We ran ωB97M-V/SMD//B3LYP-D4 on the aqueous cleavage of the Si-O bond of SiF3-OSiH3 (a cluster model of SiO2) by H3PO4 (3 further explicit waters, etchant at 1 mol/L, associative path) (remark: this method missed its lab check) and found that its activation free energy at 25 °C (largest rise from the reactants or any earlier minimum) is 49.6 kJ mol⁻¹, its common logarithm of the transition-state theory (TST) rate per bond per second in 1 molar etchant at 25 °C is 4.1 and its base-10 logarithm of the second-order rate constant per bond in L/(mol·s) from the Eyring equation at 25 °C and infinite dilution is 4.1.

We ran PBE0-D3(BJ)/SMD//B3LYP-D4 on the aqueous cleavage of the Ge-N bond of Ge(OH)3-NHGe(OH)3 (a cluster model of the oxidised surface of a nitride of Ge) by HF with H3O⁺ (3 further explicit waters, etchant at 1 mol/L, its parts already together, associative path) (remark: this method missed its lab check) and found that its activation free energy at 25 °C (largest rise from the reactants or any earlier minimum) is 30.8 kJ mol⁻¹ and its decadic logarithm of the Eyring–Polanyi rate per bond in s⁻¹ at 25 °C with the pre-formed etchant complex at 1 mol dm⁻³ is 7.4.